{"compound": "AlPt", "space_group": "P2_13", "system": "N–vacancy complex (N_i–V_Al)", "method": "DFT (PBEsol)", "remark": "not checked against measurements; a lower pair with a displaced host atom isn't counted; only metastable, as the same atoms are lower as a pair", "relative formation energy of N (most stable site = 0) under extreme Pt-rich conditions, at which a native defect forms at no energy cost [eV]": 0.60, "relative formation energy of N (most stable site = 0) under extreme Al-rich conditions, at which a native defect forms at no energy cost [eV]": 3.46, "E_f − E_f,min for N sites at mid-range chemical potentials [eV]": 1.56}